Computed values

Task: estimate the LDA result for a (110)-oriented LiNaSe surface in F-43m (film thickness 4.6 Å) (remark: doubtful: the cells may differ in a second way, such as a distortion that only some of them made, so their differences needn't come from the stated change).
Answer: E_vac − E_VBM 4.3 eV

Q: What does PBE0@PBE give for a (100)-oriented ZnCdF4 surface in Cmmm (film thickness 13.9 Å)?
A: The E_vac − E_VBM is 10.4 eV.

Task: estimate the HSE03 result for an ultrathin sheet of Al2SeS in R3m (3-layer) (remark: doubtful).
Answer: E_vac − E_VBM 6.0 eV

Task: estimate the PBEsol+D3(BJ) result for a (11-20)-oriented wurtzite aluminum monophosphide surface in P63mc (film thickness 15.5 Å).
Answer: E_vac − E_VBM 5.7 eV